DFT results

rhombohedral AlInCdO4 (R3m), +1% uniaxial strain along [11-20]; SevenNet-0+D3(BJ) (machine-learned potential); V/N 12.5 A^3/atom
rhombohedral SnTiCd2O6 (R3), -1% biaxial strain in the (0001) plane; DFT (PBE); computed band gap 2.27 eV
GeSi7C8 (P3m1), +2% uniaxial strain along [0001], other dimensions held; PET-OMAD-S+D3(BJ) (machine-learned potential); strain energy per atom 6.659 meV per atom; applied uniaxial stress (σ > 0 for tension) 10.08 GPa
tetragonal MoGeSi (I4mm), -3% biaxial strain in the (001) plane; DFT (PBEsol); near-Fermi-level density of states (DOS, window half-width ≈ 0.2 eV) 0.172 states/eV per atom; mean carrier speed at the Fermi energy 4.628 10⁵ m/s; strain energy per atom 38.42 meV per atom; mean in-plane stress (negative in compression) -15.15 GPa
monoclinic TiWO4 (P21/c), +1% uniaxial strain along [100]; DFT (PBE); longest Ti–neighbour distance in the first coordination sphere 2.048 Å; average transverse strain -0.294 %
β-quartz germania; DFT (PBEsol); length of lattice vector a 5.381 Å
tetragonal PbAlMn (P4/nmm); DFT (PBEsol); calculated density 8.845 g/cm3; ⟨dNN⟩ 2.654 Å; length of lattice vector a 4.131 Å; unit-cell edge length c 6.361 Å; mean bond length between the Pb site and its 9 nearest neighbours 2.915 Å
hexagonal ordered Ta0.5Nb0.5N (P-6m2), P-6m2 order with 25% unlike pairs; rev-vdW-DF2; near-Fermi-level density of states (DOS, window half-width ≈ 0.4 eV) 0.093 states/eV per atom
triclinic In2PO5 (P-1), -1.5% biaxial strain in the (001) plane; DFT (PBEsol); longest O–neighbour distance in the first coordination sphere 2.246 Å; strain perpendicular to the (001) plane 1.169 %
orthorhombic HgCdPBr (Pmm2), at 2 GPa; DFT (PBEsol) (remark: doubtful); hole conductivity effective mass (directional harmonic mean) 0.438 mₑ
NbVN2 (P3m1); DFT (PBE); V/N 12.0 A^3/atom
trigonal Cd4SSe2Te (P3m1), +0.75% biaxial strain in the (0001) plane; PET-OMat-S (machine-learned potential); strain energy per atom 0.834 meV per atom; mean in-plane stress (negative in compression) 0.557 GPa
ReO3-type tungsten(VI) oxide, -0.8% biaxial strain in the (111) plane; DFT (PBE); strain energy per atom 1.810 meV per atom; mean in-plane stress (negative in compression) -2.377 GPa
monoclinic GaIn3Cu4O8 (P2/m), at 12 GPa; DFT (PBEsol); electron effective mass m* 0.49 mₑ
orthorhombic Nb2HfPb3O9 (Cmmm), +1% biaxial strain in the (001) plane; DFT-LDA; V/N 13.4 A^3/atom
Al4P3As (Pm), +0.75% biaxial strain in the (100) plane; HSE06@PBE; computed Eg (direct) 2.142 eV
Sc4In3N7 (C2/m), +2% uniaxial strain along [010]; SevenNet-l3i5 (machine-learned potential); strain energy per atom 3.543 meV per atom; applied uniaxial stress (σ > 0 for tension) 4.521 GPa
hexagonal ordered In0.5Al0.5N (P-6m2); r2SCAN meta-GGA; hole conductivity effective mass (directional harmonic mean) 0.603 mₑ
TiMo (C2/m), +2.25% uniaxial strain along [001]; BLYP; near-Fermi-level density of states (DOS, window half-width ≈ 0.2 eV) 1.316 states/eV per atom
rhombohedral Ge2BiSb3Te8 (R3m), -0.75% biaxial strain in the (0001) plane; rev-vdW-DF2; strain perpendicular to the (0001) plane 0.805 %
α-germanium telluride (R3m), +1.5% uniaxial strain along [11-20]; DFT (PBEsol) (remark: without LO-TO splitting); top zone-centre optical mode 117 cm-1; vs measured: unstrained GeTe (rhombohedral, R3m): highest zone-centre phonon 122 cm⁻¹ (A1 mode, Raman)
cubic AlCuCs2I6 (Fm-3m); r2SCAN+SOC; computed band gap 0.00 eV
trigonal ZrPt4Se10 (P-3m1); PBE+D3(BJ); calculated density 8.841 g/cm3; ⟨dNN⟩ 2.556 Å; length of lattice vector a 3.754 Å; unit-cell edge length c 25.57 Å; mean bond length between the Pt site and its 6 nearest neighbours 2.521 Å
rhombohedral ZnSc2O4 (R3m); MACE-MPA-0 (machine-learned potential); formation energy per atom -2.99 eV per atom